First-principles data

Q: What does HSE06 on r2SCAN geometries give for a Ga atom (bonded to 4 O at 1.82 to 1.89 Å) (the lower in coupling of 2 such) in amorphous InGaZnO4 of low density (5.53 g/cm³) (defect-free, quenched sample 6) (remark: such values missed their lab check; a learned potential made the glass; the sign means little, as η is near 1)?
A: The C_Q(⁷¹Ga) is 14.4 MHz.